First-principles data

formula; space group; method; elastic constant C44 [GPa]; Poisson's ratio (Hill average); longitudinal speed of sound in a polycrystal [km/s]; transverse speed of sound in a polycrystal [km/s]; elastic Debye temperature [K]
GaHf4Mn; P4/mcc; SevenNet-0 (machine-learned potential); 20.96; 0.403; 3.523; 1.418; 177.9
Al2BaO6Sn; R-3; MACE-MPA-0+D3(BJ) (machine-learned potential); 22.28; 0.322; 6.199; 3.174; 433.7
BiNaSbZn; I4/mmm; PET-OMat-S (machine-learned potential); 2.23; 0.354; 2.317; 1.101; 121.4
Ga4HgInTe8; P-42m; PET-MAD-S 1.6 (machine-learned potential); 19.52; 0.264; 2.962; 1.677; 173.3